According to hybrid DFT (HSE06), CuGa3AsPTe2 in I212121, orthorhombic has a CuGa3As2Te2–CuGa3P2Te2 mixing energy (P-4m2 endmembers as reference) of 0.745 meV/atom.